Computed values

optB88-vdW predicts that PdPtGe2 in P21/c (2 + 2 superlattice) has a formation energy of -0.4 eV/atom.

r2SCAN predicts that CoGe4Ni in R-3m has a calculated band gap of 0.0 eV.

TPSS predicts that As2Co2Sr in I4/mmm has a calculated band gap of 0.0 eV.

rev-vdW-DF2 gives ordered ZrSSe0.5Te0.5 in Cm a density of states within about 0.4 eV of the Fermi level of 0.221 states/eV per atom.